{"compound": "beta-NaFeO2-type CdGeN2", "method": "r2SCAN+rVV10", "modulus of elasticity in shear [GPa]": 75, "tensile modulus [GPa]": 195}
{"compound": "orthorhombic CaLaCd4", "space_group": "No. 44", "method": "DFT (r2SCAN)", "modulus of elasticity in shear [GPa]": 20, "tensile modulus [GPa]": 54}
{"compound": "cubic BaSnO3", "space_group": "No. 221", "method": "r2SCAN+rVV10", "modulus of elasticity in shear [GPa]": 106, "tensile modulus [GPa]": 261, "measured": "shear modulus = 99.9 GPa (cubic, ceramic), Young's modulus = 244 GPa (cubic, ceramic, 298 K, about 95% dense)"}
{"compound": "monoclinic Al2VO5", "space_group": "No. 15", "method": "DFT (r2SCAN)", "modulus of elasticity in shear [GPa]": 135, "tensile modulus [GPa]": 340}